Calculated properties

Within r2SCAN meta-GGA, orthorhombic terbium platinum carbide (TbPtC₂) (Amm2, No. 38) is found to have an E_form of -0.4 eV per atom.